Calculated properties

Within HSE06, Zn<sub>2</sub>STe (P3m1) (under uniaxial strain of +3% in the [11-20] direction, other dimensions fixed) is found to have an average nearest-neighbour interatomic distance of 2.462 Å, a minimum first-shell distance around Te of 2.602 Å and a longest Te–X distance (X = first-shell neighbor) of 2.670 Å.
Within LDA (VWN), Zr2HfN (Immm) is found to have an electronic density of states near the Fermi level (within about 0.2 eV) of 0.585 states/eV per atom and a ⟨v<sub>F</sub>⟩ of 3.688 10⁵ m/s.